Calculated properties

VRuCoGa in P4mm by MVS => calculated band gap 0.0 eV
monoclinic Sr-Rh-Bi compound SrRhBi in #11 by r2SCAN => formation energy -0.6 eV per atom
Ga6NSb2PAs2 in Pm by PBEsol => calculated band gap 0.0 eV
Ca2ScPt7P3 in I-4m2, neutral Pt vacancy (site 2 of 4), 26-atom cell, from the pure elements by r2SCAN+SOC (remark: doubtful: it includes the strain energy of another functional's geometry) => formation energy 1.7 eV
monoclinic CsK<sub>3</sub>Li<sub>2</sub>Sb<sub>2</sub> (cesium potassium lithium antimonide) in #6 by PET-MAD-S 1.6 (machine-learned potential) => transverse speed of sound in a polycrystal 1.624 km/s, elastic Debye temperature 160.8 K
NiAgCu2 in P4/mmm, neutral Cu vacancy, 32-atom cell, from the pure elements by BLYP (remark: doubtful: it includes the strain energy of another functional's geometry) => formation energy 0.5 eV
Zr2TiVC4 in R3m, (11-20) surface, 4.7 Å film by HSE06 => calculated band gap 0.0 eV
rhombohedral Y<sub>2</sub>GeCl<sub>2</sub> in #166 by SevenNet-0+D3(BJ) (machine-learned potential) => formation energy -1.8 eV per atom
monoclinic K<sub>2</sub>Li<sub>2</sub>ThS<sub>4</sub> (potassium lithium thorium sulfide) in #12 by r2SCAN+SOC (remark: doubtful) => hole mass (harmonic mean over directions) 4.064 m_e
monoclinic Ga<sub>2</sub>In<sub>5</sub>P<sub>3</sub>Sb<sub>4</sub> in #8, neutral In self-interstitial (In<sub>i</sub>), 42-atom cell by HSE06 (remark: doubtful) => net spin moment of the cell 0.000 μB, largest spin moment on one atom 0.000 μB
Sc4BiSe3 in Pmmm, neutral H interstitial, 32-atom cell by r2SCAN => density of states within about 0.4 eV of the Fermi level 0.566 states/eV per atom
tetragonal Ca-Y-Zn compound CaY<sub>2</sub>Zn<sub>2</sub> (1 0 1) in #127, 11.8 Å film by LDA => work function 3.2 eV
monoclinic Zr<sub>6</sub>C<sub>2</sub>N<sub>3</sub>O in #12 by PBEsol => bulk modulus 244 GPa
trigonal ZrRhAs (zirconium rhodium arsenide) in #157, neutral missing Zr atom (v<sub>Zr</sub>), 27-atom cell by r2SCAN (remark: doubtful: the average over energy may be far from the value at the Fermi level itself, and can even change the other way) => density of states within about 0.4 eV of the Fermi level 0.518 states/eV per atom
orthorhombic MgVO<sub>3</sub> (magnesium vanadium oxide) in #63, (0 1 0) slab, 10.1 Å film by HSE06 => ionization potential 6.7 eV
tetragonal Co-Ni compound Co<sub>2</sub>Ni in #139 by PBEsol (remark: without LO-TO splitting) => highest zone-center phonon frequency 266 cm⁻¹